Calculated properties

- PbSiTe3 in P-31m: r2SCAN+rVV10 ρ 6.36 g/cc, energy relative to competing phases 45 meV atom⁻¹, cohesive energy of the solid 3.29 eV/atom, electronic DOS g(E_F) 0.60 per eV per atom